Calculated properties

HfTi5CuTe2 (Amm2)
functional: vdW-DF2
remark: doubtful: it includes the strain energy of another functional's geometry
mixing energy relative to Hf6CuTe2 and Ti6CuTe2 in the P-62m structure: 16.23 meV/atom